Calculated properties

Compound, Space group, System, Method, Remark, Result
clean TiN(100) surface, -, "reaction [C4H10O3P]* + Mo(cht)(CO)3 → [C4H10O3P]Mo(cht)(CO)2* + CO (Mo(cht)(CO)3 = tricarbonyl(cycloheptatriene)molybdenum) at a full inhibitor layer of butylphosphonic acid (bound by BuPO3H2 → PC4H10O3* + ½ H2; 5.6 per nm²), 10 Pa gas pressure, 1.78 nm² cell", transition-state theory on rev-vdW-DF2//r2SCAN+rVV10, "not checked against measurements; a structure isn't fully relaxed; from a constrained structure, not a true saddle; the final products' energy is unknown; with estimated vibrations", "log10 of net reaction events per site per second at 150 °C, disregarding competing reactions -114.7; log10 of net reaction events per site per second at 250 °C, disregarding competing reactions -93.4; log10 of net reaction events per site per second at 350 °C, disregarding competing reactions -78.9"
the gas-phase reaction NbF4 → NbF3 + F, -, -, a collision-limit estimate on r2SCAN-D4//PBE0-D3(BJ) with Lindemann falloff, not checked against measurements; a ground state's spin is unsure, "log10(k_max / s⁻¹) at 300 °C in 100 Pa N₂, with k_max an upper bound on the rate constant -34.4"
fragmentation of an isolated CoCl(CO)₂ molecule into CoCl(CO)⁻ and CO upon electron attachment, -, -, PBE0-D3(BJ)//ωB97X-D3(BJ), not checked against measurements, minimum energy thermochemically required for the reaction at 0 K -0.66 eV
the reaction CH3O* → CH3* + O* on Co(0001), -, -, r2SCAN+rVV10//rev-vdW-DF2, not checked against measurements, reaction energy at infinite separation of the adsorbed species -0.38 eV
polar Pca2₁ ZrO₂ containing Sr on 3.12% of cation sites together with compensating O-site vacancies on 1.56% of O sites, -, "(111) film with εxx = εyy = +1% in the film plane, one Zr₃₁SrO₆₃ SQS supercell, all polar units switched together via the tetragonal phase", HSE06 on r2SCAN+rVV10 geometries, -, computed energy band gap (at the transition state) 5.34 eV
dissociation of [Al(H₂O)₆]³⁺ into [Al(OH)(H₂O)₅]²⁺ and H⁺ in water, -, -, PBE0-D3(BJ)/SMD//B3LYP-D4 with 12 explicit outer waters, the same calculation in ωB97M-V/SMD missed its lab check; the method's mean absolute error on like measurements is 2.2 log units, −log Ka at 25 °C 2.7
gaseous AlCl(OSiMe3), -, name: chloro(trimethylsiloxo)aluminium, ωB97X-D3(BJ), -, Hirshfeld atomic charge of Al 0.47 e; Hirshfeld atomic charge of Cl -0.22 e; Hirshfeld charge on the trimethylsiloxo ligand -0.25 e; Hirshfeld spin population ρ_spin(Al) 0.83; Hirshfeld spin population ρ_spin(Cl) 0.11; Hirshfeld spin population on the trimethylsiloxo ligand 0.06
B/Gd co-substituted wurtzite AlN with cation-site fractions of 8.33% B and 8.33% Gd, -, "zero pressure, one Al₄₀B₄Gd₄N₄₈ SQS", r2SCAN+rVV10, -, mean Z* of N normal to the c axis -2.61 e; mean Born dynamical charge of N along [0001] or [001] (c axis) -2.76 e
single F-for-O substitution in an amorphous oxide with cation composition In:Ga:Zn = 1:4:1, -, "O site with nearest neighbors before doping at 1.85, 1.90, 2.13 Å (Ga) and 2.20 Å (Zn), EC − EF = 0, energies referred to ½F₂ and ½O₂", r2SCAN, a learned potential made the glass; not checked against measurements; one site in one model, energy of formation for charge state +1 -0.71 eV
Ta(CH₂)(CH₃)₂Cl₂* on Al-terminated Al₃Ta(110), -, -, rev-vdW-DF2, -, minimum adsorbate–surface Ta–Al distance 2.86 angstrom; nearest-neighbour distance from adsorbate Ta to surface Ta 3.07 angstrom; minimum adsorbate–surface C–Al distance 2.11 angstrom; minimum adsorbate–surface Cl–Al distance 2.27 angstrom; largest Ta-C bond length inside the adsorbate 2.38 angstrom; largest Ta-Cl bond length inside the adsorbate 2.77 angstrom
polar Pca2₁ ZrO₂ containing B on 6.25% of cation sites together with compensating O-site vacancies on 1.56% of O sites, -, "zero pressure, one Zr₃₀B₂O₆₃ SQS", LDA, not checked against measurements, a-axis lattice parameter 5.207 angstrom; b-axis lattice parameter 5.002 angstrom; c-axis lattice parameter 5.037 angstrom
bixbyite In2O3, Ia-3, "P on In's site, charge +2, on the In site with 6 O at 2.13 to 2.23 Å, atom: In with 6 O at 2.08 to 2.60 Å, 3.8 Å from the defect", HSE06 ΔSCF on r2SCAN geometries, "such values missed their lab check, which had only other elements", In 3d XPS chemical shift vs. the equivalent site in the defect-free crystal 1.00 eV; In 3d core-level binding energy shift relative to the average over In sites in the perfect crystal 1.02 eV
a-GaZnO (Ga:Zn = 1:2), -, "O atom (neighbours Zn at 1.95 Å (which has 3 O), Zn at 1.97 Å (4 O), Zn at 2.07 Å (4 O), Zn at 2.09 Å (4 O); 2.71 Å from the defect) at interstitial H (charge 0; as H on metal; nearest metals Zn at 1.7 Å, Zn at 1.9 Å, Ga at 2.9 Å, Zn at 3.6 Å and Ga at 3.7 Å)", LAK on r2SCAN geometries, a learned potential made the glass; the structure isn't a minimum in HSE06; this form is never the stable one in HSE06, A_iso(¹⁷O) -34.0 MHz; smallest-magnitude principal component of the oxygen-17 hyperfine interaction -14.3 MHz; principal ¹⁷O hyperfine coupling constant of intermediate magnitude -14.8 MHz; ¹⁷O hyperfine coupling Azz (largest-magnitude principal value) -73.1 MHz
subsurface H (interstitial) at stepped Ir(211), -, "H areal density 1.4 nm⁻², energetically preferred site in the top 2.15 Å of the solid", rev-vdW-DF2, this method missed its lab check on pure metals, hydrogen absorption energy E_abs referenced to gas-phase 1/2 H₂ (negative values are exothermic) 0.81 eV; relative energy (on-surface hydrogen taken as zero) 1.57 eV
monoclinic hafnium(IV) oxide, "P2₁/c, monoclinic", "Ir_Hf defect, total spin moment of 1 μB in the -4 charge state and 0 μB in the -5 charge state, with a metastable structure in the -4 charge state", HISS, "it has rearranged away from the named sites; one charge is never the lowest (negative U); an unsure charge correction; such barriers missed their lab check, and real ones can be far lower", "electron capture barrier Eb (classical, CCD, initial charge state q = -4) 0.01 eV; Marcus barrier for conduction-band electron capture by the -4 charge state 0.00 eV"
gas-phase oxidative addition of Si₂H₆ to Co(CO)₂(NO) to form Co(SiH₃)₂(CO)₂(NO), -, -, PBE0-D3(BJ)//ωB97X-D3(BJ), the same calculation in ωB97M-V missed its lab check on activation energies; spin-contaminated, 298 K enthalpy of the transition structure for elementary step 2 of 2 on the singlet PES relative to infinitely separated reactants -21.4 kJ mol⁻¹
amorphous In-Zn oxide (In:Zn = 1:1), -, "O atom (neighbours Zn at 1.93 Å (which has 4 O), Zn at 1.98 Å (3 O), In at 2.18 Å (5 O), In at 2.44 Å (5 O); 2.83 Å from the defect) at an O vacancy holding two H (charge 0; as two H on metals; the missing O was bonded to 2 In and 1 Zn; nearest metals Zn at 1.9 Å, In at 2.0 Å, In at 2.1 Å, In at 3.1 Å and In at 3.4 Å)", LAK ΔSCF on r2SCAN geometries, not checked against measurements; a learned potential made the glass; includes a lasting rearrangement of the glass, O 1s binding energy relative to the average for oxygen in the defect-free film 0.08 eV
orthorhombic NiSi (nickel monosilicide), "Pnma, orthorhombic", "Cu in solid solution, chemical potentials bounded by the elemental phases or spontaneous vacancy formation, competing compounds not considered", PBEsol on r2SCAN geometries, not checked against measurements, "equilibrium Ea for interstitial diffusion from the ground-state site, Ni-rich 3.17 eV; equilibrium Ea for interstitial diffusion from the ground-state site, Si-rich 3.09 eV"
near-interface Mg_In in an a-HfO₂/a-In₃GaZn₂O₈ stack, -, "within non-crystalline In₃GaZn₂O₈, 3.2 Å from interface no. 1", r2SCAN, one site in one model; the glass itself may hold the carrier; the same calculation in HSE06 missed its lab check, thermodynamic transition level ε(+1/-1) relative to the valence band maximum of amorphous In₃GaZn₂O₈ 0.14 eV
ZrAl3-type Pd₃Mg, -, structure optimized with r2SCAN, r2SCAN + SOC, -, mean Fermi velocity vF 4.62 ×10⁵ m/s
aqueous [Y(NO₃)(H₂O)₇]²⁺ ion, -, "capped square antiprismatic, singlet, ligand bound by 2 O; ligand, in any protonation state: nitrate", ωB97M-V/SMD//B3LYP-D4 with no outer waters, -, HOMO level -10.902 eV; E(LUMO) (may correspond to a diffuse state) 0.310 eV; implicit solvation energy -1025.5 kJ mol⁻¹; dipole moment μ about the centre of mass 25.01 D
Mn adatom on a free-standing 1H-MoSe₂ monolayer with a V_Se2 column vacancy (top and bottom Se of the same column missing), -, at its landing site, r2SCAN+rVV10, this method missed its lab check, d⊥ from the sheet mid-plane 1.92 angstrom
aqueous cleavage of the B-N bond of B(OH)2-NHB(NH2)2 (a cluster model of boron nitride) by water, -, "model with 3 extra explicit waters, reacting associatively in pure water", ωB97M-V/SMD//B3LYP-D4, this method missed its lab check, "free energy of the pre-reaction complex with respect to the isolated reactants at 25 °C 21.5 kJ mol⁻¹; ΔG(INT1, adduct) at 25 °C relative to separated reactants 61.4 kJ mol⁻¹; Gibbs free energy change from the isolated reactants to the second transition state (involving 3 H transfers) at 25 °C 90.8 kJ mol⁻¹; ΔG(separated reactants → adduct Int2) at 25 °C 11.9 kJ mol⁻¹; G(TS3, B-N breaking) − ΣG(isolated reactants) at 25 °C 22.9 kJ mol⁻¹; Gibbs free energy change from the separated reactants to the product complex at 25 °C -7.6 kJ mol⁻¹"
gas-phase dissociative ionization e⁻ + GeCl3(OMe) → GeCl3⁺ + OCH3 + 2 e⁻, -, -, r2SCAN-D4//ωB97X-D3(BJ), not checked against measurements, minimum energy thermochemically required for the reaction at 0 K 11.94 eV
a-GaZnO (Ga:Zn = 5:1), -, "Ga atom (bonded to 3 O and 1 H; to 4 O without the defect; 1.67 Å from the defect) at an O vacancy holding one H (charge +1; as H on metal; the missing O was bonded to 3 Ga; nearest metals Ga at 1.7 Å, Ga at 1.8 Å, Ga at 2.2 Å, Ga at 3.5 Å and Ga at 3.5 Å)", HSE06 on r2SCAN geometries, such values missed their lab check; a learned potential made the glass, C_Q(⁷¹Ga) 28.5 MHz
monoclinic zirconium(IV) oxide, -, "Zrᵢ defect, in the q = +2 charge state", r2SCAN, such values missed their lab check, "O 1s BE(defective) − BE(pristine), initial state only, single atom, higher-valued of 2 kinds of site at 2.5 Å from the defect centre 0.63 eV; defect-induced change in the 1s binding energy of one oxygen atom 3.2 Å from the center of the defect (initial-state model, relative to the perfect crystal) 0.37 eV; defect-induced change in the 1s binding energy of one oxygen atom 3.4 Å from the center of the defect (initial-state model, relative to the perfect crystal) 0.20 eV"
the gas-phase reaction InMe2(NHEt) → InMe2(NH2) + C2H4, -, -, transition-state theory on ωB97M(2)//PBE0-D3(BJ), not checked against measurements, log10[k∞(200 °C)/s⁻¹] -16.8; log10[k∞(300 °C)/s⁻¹] -11.5; log10[k∞(400 °C)/s⁻¹] -7.8
(3NH₂ + NH₃)/AlN(0001) with one adsorbate on each top-layer Al, -, "Ga atom (bonded to 3 C, and to N of the surface) of intact adsorbed GaMe3, adsorbed at an areal density of 1.00/nm²", HSE06 ΔSCF on r2SCAN+rVV10 geometries, "its lab check passed, but had no case like this; the slab has an unscreened polarization field; the slab's own field lowers the top's lines by roughly 0.55 eV against the substrate's; its calibration, in a metal, may not carry over", Ga 2p3/2 XPS binding energy referred to the vacuum level of the surface before adsorption and calibrated to a single measured peak 1120.44 eV
clean NiO(100) surface, -, "etch step CH3Cl(g) → CH3 (on 1 Ni) + Cl (on 1 Ni) (CH3Cl breaking its C-Cl bond), lateral cell area of 1.38 nm²", HSE06-D3(BJ)//r2SCAN+rVV10, not checked against measurements; no Hubbard U, adsorption energy of the unreacted molecule (negative = exothermic) -0.53 eV; ΔE from the separated reactants to the product 1.19 eV
Si-doped tetragonal HfO₂ (P42/nmc) with 6.25% of the cation sites substituted, -, "+3% biaxial strain relative to the polar phase's (111) plane, lowest-energy orientation for this phase, one Hf₃₀Si₂O₆₄ SQS cell", HSE06 on r2SCAN+rVV10 geometries, "the same calculation in r2SCAN+rVV10 missed its lab check; the tetragonal cell is distorted, and is tetragonal only on average", energy relative to the monoclinic film -20.8 meV per formula unit
"C-substituted Si₃Ge (P-4m2, 4.17% of the Si sublattice, dopant concentration 1.5×10²¹ cm⁻³)", -, "ordered alloy, periodic array of neutral dopants, site beside 4 Si, at the undoped r2SCAN lattice, site symmetry -42m, no spin-orbit coupling", HSE06 on r2SCAN geometries, "not checked against measurements; another form is close in energy, and other methods may prefer it", energy of the conduction valley at 0.33 of the way from Γ to Z relative to the band edge (undoped host) 0.180 eV; change on doping in the energy of the conduction valley at 0.33 of the way from Γ to Z relative to the band edge 0.069 eV
anatase TiO2, I41/amd, "Al on Ti's site next to interstitial H, charge 0, C1 symmetry, local vibrational mode: the 2nd highest of 2, a bend or wag of H across its bond to O", r2SCAN, -, harmonic vibrational frequency 980 cm⁻¹; harmonic LVM frequency with one ¹⁶O located 0.98 Å from the defect H replaced by ¹⁸O 978 cm⁻¹